Computed values

With rVV10, we obtain for Nb2Mo2S3Se5 [Cm] a near-Fermi-level density of states (DOS, window half-width ≈ 0.4 eV) of 0.411 states/eV per atom.

Calculations on a Ni substitutional on Cu in UCuAs2 [P4/nmm] (site fraction 1/8) with HSE06 yield a near-Fermi-level density of states (DOS, window half-width ≈ 0.4 eV) of 0.292 states/eV per atom, a spin polarization near the Fermi level of 41.80 %, a net spin magnetic moment per cell of 17.27 Bohr magnetons and a maximum site-projected spin moment of 1.990 Bohr magnetons.

With HSE06, we obtain for an Ag substitutional on Pd (next to 12 Cu) in Pd3Cu7 [P-1] (site fraction 1/9) a near-Fermi-level density of states (DOS, window half-width ≈ 0.4 eV) of 0.220 states/eV per atom.

Calculations on a Hf substitutional on Zr (13-fold site) in Zr5Ru [C2/m] (site fraction 1/30) with HSE12s yield a near-Fermi-level density of states (DOS, window half-width ≈ 0.4 eV) of 0.884 states/eV per atom.

With AM05, we obtain for La5Ti2O12 [C2/m] a near-Fermi-level density of states (DOS, window half-width ≈ 0.4 eV) of 0.755 states/eV per atom.

With rev-vdW-DF2, we obtain for PdSeS [P3m1] a near-Fermi-level density of states (DOS, window half-width ≈ 0.4 eV) of 0.380 states/eV per atom.

Calculations on a neutral O interstitial in Ta13W3 [Amm2] (32-atom cell) with HSE06 yield a near-Fermi-level density of states (DOS, window half-width ≈ 0.4 eV) of 0.819 states/eV per atom.

With LDA, we obtain for Ag4Zn3 [P6/mmm] a near-Fermi-level density of states (DOS, window half-width ≈ 0.4 eV) of 0.324 states/eV per atom.

With LDA, we obtain for a neutral Se vacancy (site 1 of 2) in Sc4BiSe3 [Pmmm] (32-atom cell) a near-Fermi-level density of states (DOS, window half-width ≈ 0.4 eV) of 0.633 states/eV per atom.

With HSE06, we obtain for a neutral C monovacancy in Ti3CS [Cmcm] (30-atom supercell) a near-Fermi-level density of states (DOS, window half-width ≈ 0.4 eV) of 0.332 states/eV per atom.

With PBEsol, we obtain for CuAu3 [P63/mmc] a near-Fermi-level density of states (DOS, window half-width ≈ 0.4 eV) of 0.284 states/eV per atom and a ΔE_mix vs. P63/mmc Cu and P63/mmc Au of -30.77 meV atom⁻¹.

With PBEsol, we obtain for a neutral In-on-Pt antisite (next to 6 In and 2 Pt) in Pt3In4 [R-3m] (28-atom cell) a near-Fermi-level density of states (DOS, window half-width ≈ 0.4 eV) of 0.409 states/eV per atom.

With N12, we obtain for neutral Li at an interstitial site in CuMnFe4O8 [F-43m] (28-atom supercell) (remark: doubtful: the cells may be in different spin or electronic states, so their differences needn't come from the stated change) a near-Fermi-level density of states (DOS, window half-width ≈ 0.4 eV) of 0.840 states/eV per atom, a spin polarization near the Fermi level of -57.41 % and a net spin magnetic moment per cell of 21.99 Bohr magnetons.

Calculations on a neutral Al-on-Cu antisite in RuCu3Al8 [Pm-3m] (24-atom supercell) with BEEF-vdW yield a near-Fermi-level density of states (DOS, window half-width ≈ 0.4 eV) of 0.390 states/eV per atom.

Calculations on a Zn substitutional on Pt (next to 4 Mn and 8 Pt) in YMnPt6 [P4/mmm] (site fraction 1/24) with r2SCAN yield a near-Fermi-level density of states (DOS, window half-width ≈ 0.4 eV) of 0.619 states/eV per atom, a spin polarization near the Fermi level of 6.68 % and a maximum site-projected spin moment of 4.216 Bohr magnetons.

Calculations on a Fe substitutional on Co in Co2AlSi2 [P-3m1] (site fraction 1/18) with PBEsol yield a near-Fermi-level density of states (DOS, window half-width ≈ 0.4 eV) of 0.380 states/eV per atom.

Calculations on a neutral Ag-on-Al antisite (next to 3 Ir) in IrAg2CuAl4 [P3m1] (32-atom supercell) with LDA yield a near-Fermi-level density of states (DOS, window half-width ≈ 0.4 eV) of 0.266 states/eV per atom.

With SOGGA, we obtain for La3NPBi [P21/m] a near-Fermi-level density of states (DOS, window half-width ≈ 0.4 eV) of 0.171 states/eV per atom.

With HSE06, we obtain for a C substitutional on N (next to 3 Mo and 3 V) in TiVMo2N4 [P-6m2] (site fraction 1/16) a near-Fermi-level density of states (DOS, window half-width ≈ 0.4 eV) of 0.295 states/eV per atom.

With LDA, we obtain for Nb3B2 [P4/mbm] a near-Fermi-level density of states (DOS, window half-width ≈ 0.4 eV) of 0.333 states/eV per atom.

Calculations on a Zr substitutional on Ca in CaAg2In2 [Fmmm] (site fraction 1/6) with PBEsol yield a near-Fermi-level density of states (DOS, window half-width ≈ 0.4 eV) of 0.439 states/eV per atom.

With PBEsol, we obtain for a substitutional Ni dopant in bct In (site fraction 1/32) a near-Fermi-level density of states (DOS, window half-width ≈ 0.4 eV) of 0.457 states/eV per atom.

With HSE06, we obtain for Hf2MoFe3 [R-3m] (remark: not the ground state) a near-Fermi-level density of states (DOS, window half-width ≈ 0.4 eV) of 0.420 states/eV per atom, a spin polarization near the Fermi level of 14.77 % and a maximum site-projected spin moment of 2.746 Bohr magnetons.

Calculations on AuAgPd2In2 [Cm] with AM05 yield a near-Fermi-level density of states (DOS, window half-width ≈ 0.4 eV) of 0.351 states/eV per atom.

Calculations on a neutral La-on-Au antisite (next to 3 Au) in La2Au3Cu [Pmm2] (24-atom supercell) with HSE06 yield a near-Fermi-level density of states (DOS, window half-width ≈ 0.4 eV) of 0.598 states/eV per atom.

With HSEsol, we obtain for an As substitutional on S (site 1 of 7) in ordered TaSnS3.5Se0.5 [P3m1] (site fraction 1/28) a near-Fermi-level density of states (DOS, window half-width ≈ 0.4 eV) of 0.276 states/eV per atom.

With optB86b-vdW, we obtain for a Ga substitutional on Al (site 1 of 6) in ordered Ta0.25Nb0.75Al3 [P2/m] (site fraction 1/24) a near-Fermi-level density of states (DOS, window half-width ≈ 0.4 eV) of 0.172 states/eV per atom.

With PBEsol, we obtain for a neutral Ti monovacancy in TiMnFe2Ir2Al2 [P-4m2] (32-atom supercell) (remark: doubtful) a near-Fermi-level density of states (DOS, window half-width ≈ 0.4 eV) of 0.566 states/eV per atom, a spin polarization near the Fermi level of 56.77 %, a net spin magnetic moment per cell of 8.119 Bohr magnetons and a maximum site-projected spin moment of 2.547 Bohr magnetons.

With mBEEF, we obtain for a 2D sheet of Co2AsTe2 a near-Fermi-level density of states (DOS, window half-width ≈ 0.4 eV) of 0.357 states/eV per atom.

With HSE06, we obtain for a S substitutional on N in MgZr3N [Pmmm] (site fraction 1/6) a near-Fermi-level density of states (DOS, window half-width ≈ 0.4 eV) of 0.441 states/eV per atom.

Calculations on a neutral Mg monovacancy (6-fold site) in Ba6Mg7 [R-3m] (26-atom supercell) with PBEsol yield a near-Fermi-level density of states (DOS, window half-width ≈ 0.4 eV) of 1.115 states/eV per atom.

With PBEsol, we obtain for a Zr substitutional on Ti in Ti2MnF9 [P-3m1] (with 16.7% zirconium) a near-Fermi-level density of states (DOS, window half-width ≈ 0.4 eV) of 0.398 states/eV per atom, a spin polarization near the Fermi level of 79.16 %, a net spin magnetic moment per cell of 18 Bohr magnetons and a maximum site-projected spin moment of 4.272 Bohr magnetons.